Computed values

Q: What does DFT (PBEsol) give for BaLaFe2O5 in P4/mmm (spins alternating (001) planes)?
A: The density of states within about 0.2 eV of the Fermi energy is 0.802 states/eV per atom, the spin polarization near EF is 5.55 %, the max. atomic spin moment ms is 3.242 Bohr magnetons and the total energy with respect to the ferromagnetically initialised solution is 31.29 meV per Fe atom.

Task: estimate the r2SCAN+rVV10 result for the titanium silicide Ti₃Si in #63.
Answer: density of states within about 0.2 eV of the Fermi energy 0.647 states/eV per atom

Q: What does hybrid DFT (HSE06) give for Mg₅NiIn intermetallic in #123 (+1.5% biaxial strain in the (001) plane, other dimensions held)?
A: The density of states within about 0.2 eV of the Fermi energy is 0.294 states/eV per atom.

Task: estimate the optB86b-vdW result for La₂NiPdZn intermetallic in #44.
Answer: density of states within about 0.2 eV of the Fermi energy 0.810 states/eV per atom

Q: What does hybrid DFT (HSE06) give for TaCo₂Al₃ intermetallic in #123?
A: The density of states within about 0.2 eV of the Fermi energy is 0.223 states/eV per atom.

Q: What does mBEEF give for LiY₂Cu₂ intermetallic in #127 (at 4 GPa) (remark: doubtful)?
A: The density of states within about 0.2 eV of the Fermi energy is 0.784 states/eV per atom.

Q: What does DFT (PBEsol) give for Ta₃Pd₂ intermetallic in #139 (+3% biaxial strain in the (100) plane)?
A: The density of states within about 0.2 eV of the Fermi energy is 0.715 states/eV per atom, the strain energy per atom is 11.74 meV atom⁻¹ and the average in-plane stress (tensile positive) is 2.801 GPa.

Task: estimate the optPBE-vdW result for NiAuPd₃Ga intermetallic in #187.
Answer: density of states within about 0.2 eV of the Fermi energy 0.567 states/eV per atom

Task: estimate the DFT (PBEsol) result for V₅Ru₄Ir intermetallic in #123.
Answer: density of states within about 0.2 eV of the Fermi energy 1.381 states/eV per atom

Task: estimate the vdW-DF-C09 result for Co₂Al₃ intermetallic in #139.
Answer: density of states within about 0.2 eV of the Fermi energy 0.604 states/eV per atom, spin polarization near EF -9.46 % and max. atomic spin moment ms 0.352 Bohr magnetons

Task: estimate the rev-vdW-DF2 result for the lanthanum nickel arsenide LaNiAs₂ in #129 (+2% biaxial strain in the (001) plane).
Answer: density of states within about 0.2 eV of the Fermi energy 0.703 states/eV per atom

Q: What does DFT (r2SCAN) give for Sc₃TaSn₂ intermetallic in #164?
A: The density of states within about 0.2 eV of the Fermi energy is 0.891 states/eV per atom, the Hill-averaged shear modulus GH is 41.80 GPa, the Young's modulus (Voigt–Reuss–Hill average) is 109.2 GPa, the elastic stiffness coefficient c11 is 159.2 GPa, the elastic stiffness coefficient c12 is 82.11 GPa and the elastic stiffness coefficient c13 is 56.08 GPa.